Crystal; System; Functional; Remark; Result
hydroxylated m-HfO2 (-111) with 2.3/nm² terminal OH and 2.3/nm² bridging OH, subsequently modified by replacing OH with F (3.1/nm²); recoil ejection of HfF from the surface, outward-normal kick to the whole HfF group incl. shared ligands, 6 Hf-O and 1 F-Hf bonds to the surface, Hf 2.01 Å below the highest atom, 1.31 nm² cell, 0 K; PBEsol on r²SCAN geometries; not checked against measurements; frozen-geometry removal energy E_rem of neutral HfF 23.38 eV
initially bare Si(100), with buckled dimers (p(2×2)), then modified (added Br: 3.4 per nm²); recoil ejection of SiBr from the surface, kick along the outward normal to the group SiBr as a whole, which has 3 Si-Si bonds to the surface and whose Si lies 2.08 Å below the highest atom, 1.18 nm² cell at 0 K; r²SCAN+rVV10 on r²SCAN geometries; the same calculation in r2SCAN missed its lab check on differences between elements' cohesive energies; frozen-geometry removal energy E_rem of neutral SiBr 6.38 eV
non-crystalline SiO2 with free OH, rearranged, then with added HCl at an areal density of 0.7 nm⁻²; recoil ejection of Cl from the surface, Cl atom 0.33 Å below the topmost atom, with 1 Cl-Si bond to the surface, recoil along the outward surface normal, 1.45 nm² cell, 0 K; r²SCAN; "not checked against measurements; a learned potential made the glass"; ΔE for removal of neutral Cl to infinity (all atoms frozen) 5.04 eV
clean Mo(110) surface after addition of 4.8 S/nm²; recoil ejection of Mo from the surface, Mo pushed directly away from the surface along its normal, 10 Mo-Mo and 1 Mo-S bonds holding it, 1.83 Å beneath the uppermost atom, 0.84 nm² cell at 0 K; RPBE on r²SCAN geometries; the same calculation in r2SCAN missed its lab check on differences between elements' cohesive energies; ΔE for removal of neutral Mo to infinity (all atoms frozen) 6.85 eV
clean Ge(100)-p(2×2) buckled-dimer surface after addition of 6.3 Cl atoms per nm²; recoil ejection of Cl from the surface, PKA: outermost Cl with 1 Cl–Ge bond to the surface, direction: outward normal, cell: 1.28 nm², temperature: 0 K; r²SCAN+rVV10 on r²SCAN geometries; the same calculation in r2SCAN missed its lab check on differences between elements' cohesive energies; ΔE for removal of neutral Cl to infinity (all atoms frozen) 3.63 eV
clean Al(111) surface after addition of 21.8 F/nm²; recoil ejection of F from the surface, PKA: outermost F with 2 F–Al bonds to the surface, direction: outward normal, cell: 0.83 nm², temperature: 0 K; PBEsol on r²SCAN geometries; the same calculation in r2SCAN missed its lab check on differences between elements' cohesive energies; ΔE for removal of neutral F to infinity (all atoms frozen) 8.05 eV